Calculated properties

- Pt2MnSi (Cmcm): r2SCAN (remark: the magnetic order is undecided) site magnetic moment (max.) 4.09 μB, spontaneous magnetization 0.82 T, magnitude of the spin polarization at the Fermi level 25 %, energy of the lowest non-ferromagnetic order relative to the ferromagnetic state 0.0 meV per magnetic atom